Calculated properties

We ran harmonic transition-state theory on RPBE//rev-vdW-DF2 on the reaction Rh(EtCp)(CO)2* → Rh(CO)2* + (EtCp)* on Rh(111) precovered with 10.2 H per nm² (1.57 nm² cell) (remark: DFT didn't follow the whole path; may be too fast, as any rise to the separated fragments isn't counted) and found that its log10 of the forward rate constant in s⁻¹ at 200 °C is 2.4, its log10 of the forward rate constant in s⁻¹ at 300 °C is 4.3, its log10 of the forward rate constant in s⁻¹ at 400 °C is 5.7 and its log₁₀ of the reaction probability per gas-surface collision at 300 °C, without blocking by the layer is -5.3.

When the band of the antisymmetric C-H stretch of CH3 bonded to Hf (2 modes per cell) at the reacting site after the step O-H* + HfCp2Me2 → O-Hf(C5H5)2Me* + CH4 on α-cristobalite SiO2(101) with a single-silanol density of 4.9 nm⁻² (1.6 nm² cell) is calculated with r2SCAN+rVV10 (remark: such values missed their lab check in r2SCAN+rVV10; the product may have lower forms), the mean harmonic wavenumber weighted by IR intensity is 3071 cm-1, the anharmonic wavenumber estimated from a Morse potential is 2941 cm-1 and the ω_harm (D in place of H) is 2271 cm-1.

When the aqueous cleavage of the Si-Si bond of SiH2(NH2)-SiH3 (a cluster model of silicon-rich nitride) by water (3 further explicit waters, in pure water, an alternative to the lowest path found, associative path) is calculated with ωB97M-V/C-PCM//B3LYP-D4 (remark: this method missed its lab check), the Gibbs free energy of activation ΔG‡ at 25 °C for the greatest climb from the reactants or any previously reached minimum is 77.1 kJ mol⁻¹.

We ran DFT-r2SCAN on Os on Hf's site in monoclinic HfO2 in P21/c (charge -2, atom: O with 3 Hf at 2.06 to 2.11 Å, 2.9 Å from the defect) and found that its ground-state Bader charge of O is -1.30 e and its change in O Bader charge relative to the perfect crystal is 0.05 e.

We ran DFT-HSE06 on regular Si-Si bond + 2 F, near the SiO2/Si0.5Ge0.5(001) interface (Si0.5Ge0.5 strained to Si) (1.6 Å into the Si0.5Ge0.5 from interface 1) (remark: one site in one model; shallow levels aren't counted; its depth differs with its charge) and found that its stable charge state q for EF anywhere in the Si0.5Ge0.5 band gap is 0.00 e.

We ran a mean-field microkinetic model on optB88-vdW//rev-vdW-DF2 (worse than guessing on published processes) on thermal ALD of Ni2Al3 on Al-terminated Ni2Al3(10-11) using NiCl2(TMEDA) followed by Al(C2H5)3 (doses: 10 Pa for 2 s then 100 Pa for 10 s, with 5 s purges, tmeda: tetramethylethylenediamine) (remark: this model missed its lab check; the window may not be saturated; the precursor already loosens a ligand as it lands; the model has no sink for the precursor's carbon, so any that stays limits growth; saturation is unsure, as dense layers rebuild the surface; a dose's limit may be the assumed depth at some temperatures) and found that its low-temperature edge of the ALD window for temperatures scanned from 50 to 400 °C is 175 °C.

When Mg on Hf's site next to interstitial H in HfZrO4 in Pc (net spin 1 μB at charge -2 and 0 μB at charge -3) is calculated with DFT-r2SCAN (remark: one charge is never the lowest (negative U); the pair isn't bound at some charges; such energies were too low in their lab check), the E_abs for electron photoemission to the conduction band from q = -3 (vertical) is 4.02 eV.

We ran DFT-r2SCAN on a bismuth dopant on a titanium site (BiTi) in Ti5Si3 in P63/mcm, no. 193 (the lowest of the inequivalent sites) (remark: not checked against measurements) and found that its defect formation energy of dissolved Bi, chemical potentials fixed by bulk Bi and bulk Ti is 3.65 eV.

When the reaction MoCp2* → Mo(cyclo[CCHCHCHCH])(Cp)* + H* on Mo/Si-terminated tetragonal MoSi2(110) is calculated with harmonic transition-state theory on optB88-vdW//rev-vdW-DF2 (remark: the same calculation in rev-vdW-DF2 missed its lab check on barriers), the log10 of the forward rate constant in s⁻¹ at 200 °C is 9.7, the log10 of the forward rate constant in s⁻¹ at 300 °C is 10.3 and the log10 of the forward rate constant in s⁻¹ at 400 °C is 10.7.

When a Ga atom (with a share of the trapped electrons; neighbours O at 1.89, 1.91 and 1.98 Å; nearest metal Ga at 2.52 Å; 1.63 Å from the defect) at an O vacancy (charge 0; the missing O was bonded to 2 Ga and 1 Zn; nearest metals Ga at 1.5 Å, Ga at 1.6 Å, Zn at 2.7 Å, Ga at 3.0 Å and Ga at 3.5 Å) in amorphous oxide with a metal composition of In:Ga:Zn = 1:4:1 is calculated with HSE06 on r2SCAN geometries (remark: such values missed their lab check; a learned potential made the glass), the ⁷¹Ga quadrupolar coupling constant C_Q is -25.0 MHz and the asymmetry parameter η of the electric field gradient tensor is 0.60.

We ran DFT-r2SCAN on the hydrogen–phosphorus complex (H_i–P_In) in zinc-blende InP (charge +1, atom: P with 1 H at 1.43 Å, 3 In at 2.56 Å and 1 P at 3.25 Å, 1.4 Å from the defect) and found that its ground-state Bader charge of P is -0.09 e and its change in P Bader charge relative to the perfect crystal is 0.73 e.

When a native oxygen interstitial (O_i) in rock-salt MgO (charge 0, D3d symmetry) is calculated with HSE06 at r2SCAN's lattice, the O-O bond distance at the defect site is 1.398 Å.

When GaMe3 adsorbed on Si(100)-(2×1), with one Br on each dimer atom (coverage 0.85 per nm², intact) is calculated with ωB97M-V//r2SCAN+rVV10 (remark: not checked against measurements; at best metastable, as a reacted form is lower in r2SCAN+rVV10), the E_ads (negative for stable adsorption) is -0.46 eV.

When the reaction Si3H8* → SiH3SiHSiH3* + H* on Ru/Si-terminated CsCl-type RuSi(110) precovered with 2.1 tmm per nm² (0.97 nm² cell, tmm: trimethylenemethane) is calculated with harmonic transition-state theory on optB88-vdW//rev-vdW-DF2 (remark: the same calculation in rev-vdW-DF2 missed its lab check on clean surfaces' barriers; an adsorbate has partly split; it may split as it lands; the barrier may be far too high, as the path may not begin at the reactant's lowest pose), the log10 of the forward rate constant in s⁻¹ at 200 °C is 3.2, the log10 of the forward rate constant in s⁻¹ at 300 °C is 5.3 and the log10 of the forward rate constant in s⁻¹ at 400 °C is 6.8.

We ran rev-vdW-DF2 on the reaction Ir(EtCp)(chd)* + O* → Ir(chd)* + cyclo[C(CH2CH3)(O)CHCHCHCH]* on Ir(100) (chd: 1,3-cyclohexadiene) (remark: this method puts whole depositions too far uphill; an adsorbed state has a lower form, perhaps behind a barrier) and found that its reaction energy with each species adsorbed separately is -3.45 eV.

We ran DFT-PBEsol on an ordered alloy with tin at a site fraction x = 1/16 on the molybdenum sublattice of Mo in Im-3m, no. 229 (neutral Mo15Sn cell of symmetry Pm-3m, in tension along [100], other stresses relaxed) (remark: not checked against measurements; earlier instabilities weren't tested) and found that its ideal tensile strength (ITS, first local maximum in true stress) is 22.8 GPa, its ε_eng at peak tensile stress is 12.5 % and its solute-induced relative change in the host's ideal strength in tension is -24.4 %.